DFT results

[rev-vdW-DF2] Ta(CH3)3Cl2 adsorbed on the (10-12) facet of TaSi2 with Si as the terminating layer: shortest interfacial Ta–Si bond, adsorbate Ta to surface Si = 2.49 Å, minimum Ta-Ta bond length between adsorbate and surface = 3.27 Å, shortest interfacial C–Si bond, adsorbate C to surface Si = 1.96 Å, shortest interfacial C–Ta bond, adsorbate C to surface Ta = 2.68 Å, shortest interfacial H–Ta bond, adsorbate H to surface Ta = 2.10 Å, shortest interfacial Cl–Ta bond, adsorbate Cl to surface Ta = 2.55 Å